Simulation summary

As measured, unstrained Te (hexagonal) has a band gap of 0.32 eV (300 K, direct). monoclinic Te (space group C2) (biaxially strained by +1.5% in the (11$\bar{2}$0) plane) was studied in r2SCAN+rVV10, where its computed maximum gap around the Fermi energy equals 0.205 eV and its computed gap between the highest occupied and lowest unoccupied levels equals 0.205 eV.
A (010) slab of monoclinic InGaSb$_{2}$ (space group Cm) (11.4 Å thick layer) was studied in DFT (LDA), where its electron work function equals 4.41 eV.
A (100) slab of monoclinic AlTaO$_{4}$ (space group C2/m) (11.6 Å thick layer) was studied in HSE06@PBE, where its electron affinity χ equals 3.04 eV.
Within DFT (r2SCAN), a (100) slab of orthorhombic PdNiGaAs (space group Pmn2$_{1}$) (7.0 Å thick layer) is found to have a γ$_{surf}$ of 1.23 J/m^2.
Ga on the Si site (GaSi) (site 1 of 3) in triclinic Si$_{3}$GeO$_{8}$ (space group P1) (1-in-6 replacement) was studied in MACE-MPA-0 (machine-learned potential), where its energy of substitution equals 4.53 eV.
When MgS (rock-salt, Fm-3m) is measured, the formation enthalpy is -351 kJ/mol, or -1.82 eV/atom (298 K). hexagonal MgS (space group P6$_{3}$mc) was studied in PET-OMat-S (machine-learned potential), where its E$_{form}$ equals -1.42 eV per atom.
Within DFT-PBE, a (11$\bar{2}$0) slab of trigonal LuF$_{3}$ (space group P$\bar{3}$m1) (3.9 Å thick layer) (remark: doubtful) is found to have an E$_{vac}$ − E$_{VBM}$ of 8.95 eV.
Within DFT-PBEsol, a neutral Ir interstitial in K4IrO4 (space group I4/m) (36-atom cell) is found to have a total spin magnetic moment of the cell of 9 μ_B and a maximum local spin moment of 1.084 μ_B.
An atomically thin sheet of hexagonal GaS (N = 2 layers) was studied in r2SCAN+D3(BJ) (remark: doubtful), where its directional harmonic mean hole mass ⟨1/m$_{h}$*⟩⁻¹ equals 4.284 m₀.
A (010) slab of orthorhombic Ir$_{3}$Pt (space group Pmmn) (7.7 Å thick layer) was studied in DFT-PBE, where its electron work function equals 5.58 eV.
Within HSE06@PBE, a (110) slab of tetragonal Pb$_{2}$SSe (space group P4/mmm) (12.0 Å thick layer) is found to have an electron affinity χ of 3.07 eV.
Within DFT (r2SCAN), Sn on the In site (SnIn) (site 2 of 2) in trigonal In$_{5}$GaN$_{6}$ (space group P31m) (1-in-15 replacement) is found to have a cell parameter a of 6.048 Å, a c lattice constant of 5.652 Å, a ⟨d⟩ from the doped site to its 4 NNs of 2.114 Å and a per-atom volume change ΔV/V$_{0}$ of 0.451 %.
The (100) surface of Mg5ZnO6 (space group C2/m) (6.3 Å film) was studied in DFT-PBEsol, where its E$_{vac}$ − E$_{VBM}$ equals 5.07 eV.
Within DFT-PBEsol, a neutral Si vacancy in beta-Si3N4 (space group P63/m) (28-atom cell) (remark: doubtful: the moment doesn't fit the electron count, so bands are partly filled on this k-mesh) is found to have a total spin magnetic moment of the cell of 3.698 μ_B and a maximum local spin moment of 0.651 μ_B.
Ti on the Y site (TiY) in rhombohedral YAlO$_{3}$ (space group R32) (12.5% Ti-doped) was studied in DFT (r2SCAN), where its computed maximum gap around the Fermi energy equals 3.015 eV and its computed gap between the highest occupied and lowest unoccupied levels equals 1.250 eV.
Within revPBE, a (100) slab of monoclinic W$_{2}$MoSi$_{6}$ (space group C2/m) (11.8 Å thick layer) is found to have a computed VBM–CBM gap of 0.00 eV.